Calculated properties

Q: What does r²SCAN with HSE06 band edges give for F at the O position (F_O) in monoclinic LaY3O6 in C2, #5 (4c site at fractional coordinates (0.16, 0.41, 0.02), growth optimized for forming this defect) (remark: further charges may be stable)?
A: The energy of formation for net charge +1 with the electron chemical potential at the VBM is -3.80 eV.

Task: estimate the DFT-r2SCAN result for rhombohedral Bi2NiGaO6 in R3, #146.
Answer: hull distance 93 meV atom⁻¹, crystal binding energy relative to isolated atoms 4.26 eV per atom, mass per unit volume 8.83 g cm⁻³ and formation energy per atom including spin-orbit coupling -1.252 eV per atom

Task: estimate the r²SCAN with HSE06 band edges result for interstitial Hg in HgCd2O3 in R-3m (remark: further charges may be stable).
Answer: ε(2+/0) − E_v 1.13 eV and E_c − ε(2+/0) 0.18 eV

Task: estimate the DFT-r2SCAN result for the (001) face of monoclinic Ca2Pt2Ga3Sn in Cm, #8 (Sn-terminated, with CaPt beneath).
Answer: WF 4.3 eV

Q: What does DFT-HSE06 give for the (131) face of orthorhombic BaMnO2Se in Cmcm, #63 (MnO-terminated, with O beneath, from the bulk band edges)?
A: The VBM depth below vacuum is 5.4 eV.

Task: estimate the r²SCAN+rVV10 with HSE06 band edges result for P on Se's site in HfSe3 in P21/m (site 2e at 0.61 0.25 0.83).
Answer: ε(0/1−) − E_v 0.43 eV and E_c − ε(0/1−) 0.52 eV

Task: estimate the r²SCAN with HSE06 band edges result for Li at the Zn position (Li_Zn) in rhombohedral ZnInPS in R3m, #160 (in the growth limit that most favours this defect).
Answer: energy of formation for net charge 0 with the electron chemical potential at the VBM 0.90 eV and energy of formation for net charge -1 with the electron chemical potential at the VBM 0.96 eV

Q: What does r²SCAN with HSE06 band edges give for P at the C position (P_C) in hexagonal Al5C3N in P6_3/mmc, #194 (Wyckoff 2a (0, 0, 0), at the chemical potential limit that most favors the defect)?
A: The formation energy with the Fermi level at midgap is 0.82 eV.

Q: What does DFT-r2SCAN give for the (10-11) face of rhombohedral CuGeAsSe in R3m, #160 (Se-terminated, with Ge beneath)?
A: The WF is 5.2 eV.

Task: estimate the r²SCAN with HSE06 band edges result for S at the N position (S_N) in monoclinic Y(CN2)F in P2_1/m, #11 (reduced coordinates (0.56, 0.25, 0.78), position 2e).
Answer: no-phonon line energy for hole trapping by the defect in charge state 0 2.79 eV, lattice relaxation energy for hole capture by the 0 charge state 1.44 eV, ⟨ħω⟩ (h⁺ capture, initial q = 0) 85 meV, lower bound on the Huang–Rhys factor S for hole capture in charge state 0 17.0, classical barrier height E_b for nonradiative h⁺ capture at q = 0 0.32 eV and free-to-bound emission peak (radiative hole capture, initial q = 0) 1.35 eV

Q: What does DFT-r2SCAN give for the (101) surface of ThZn4 in I4/mmm (ending in Zn over Zn and Th)?
A: The mean in-plane tensile surface stress is 1.8 N/m.

Q: What does r²SCAN+rVV10 give for the (010) face of orthorhombic MgHg3Te4 in Pmn2_1, #31 (Hg2Te2-terminated, with MgHgTe2 beneath, from the bulk band edges)?
A: The EA is 4.9 eV.